| crystal | space group | theory | result |
|---|---|---|---|
| orthorhombic HfCoAl2 | Cmcm | r²SCAN | G 83 GPa; modulus of elasticity in tension 210 GPa |
| cubic PbHg3Ti4O12 | Im-3 | r2SCAN+rVV10 | K_0 211 GPa |